DFT results

Crystal & Space group & Case & Functional & Remark & Result \\
\hline
Cs2Sb & Pnma & (110) surface, 8.8 Å film & r²SCAN & - & average nearest-neighbour interatomic distance 3.449 angstrom; slab thickness between the outermost nuclei 11.13 angstrom; minimum distance between any two atoms 2.878 angstrom \\
In4Ga2P5As & Pm & neutral Ga vacancy (next to 4 P), 24-atom cell & r²SCAN & doubtful: the moment doesn't fit the electron count, so bands are partly filled on this k-mesh & net magnetic moment of the simulation cell (spin only) 1.37 Bohr magnetons; highest spin moment of any atom 0.370 Bohr magnetons \\
Al6PAs5 (100) & #5 & d_slab = 12.0 Å & r²SCAN & - & ionization potential 5.7 eV \\
Ta4B7P & #65 & closely spaced dopants & HSE06 & doubtful: it includes the strain energy of another functional's geometry & pairwise interaction energy ΔE_int (positive = repulsive) -0.346 eV \\
HfRh2Al5 (100) & #139 & d_slab = 10.1 Å & HSE06 & - & mean density of states in a window of roughly ±0.2 eV centred on EF 0.423 states/eV per atom \\
Ba5Mg (110) & #123 & d_slab = 12.3 Å & AM05 & - & calculated band gap Eg 0.0 eV \\
Ga2PbBr6 & #146 & neutral lead on the gallium site (site 1 of 2), 36-atom supercell, referenced to the pure elements & r²SCAN+rVV10 & - & energy of formation 0.7 eV \\
dihafnium nitride (10-10) & #164 & d_slab = 16.7 Å & PBEsol & - & mean density of states in a window of roughly ±0.2 eV centred on EF 0.912 states/eV per atom \\
dicobalt silicide (110) & #62 & d_slab = 4.4 Å & r²SCAN & - & WF 4.6 eV \\
Rh3Al4 & R-3m & - & PBEsol & without LO-TO splitting & top zone-centre optical mode 351 cm⁻¹ \\
Ca2LaIr (110) & #62 & d_slab = 8.9 Å & HSE06 & - & WF 2.8 eV \\
Ba2GaSnAs & P21/m & (100) surface, 22.6 Å film & HSE06 & - & ionization potential 3.0 eV \\
Hf3Ge2 & #127 & sodium-on-germanium substitution, 1 out of 12 & r²SCAN & - & substitution energy E_sub 4.8 eV \\
CuGaSiO4 & I212121 & neutral F interstitial, 28-atom cell & r²SCAN & - & calculated widest DOS gap near the Fermi level EF 0.748 eV; calculated ε(lowest unoccupied) − ε(highest occupied) 0.064 eV \\
TaHf2S4Se2 & Cm & - & LDA & doubtful: it includes the strain energy of another functional's geometry & formation energy per atom -1.3 eV per atom \\
copper(III) fluoride & - & two-dimensional structure & r²SCAN & - & electron affinity χ 8.4 eV \\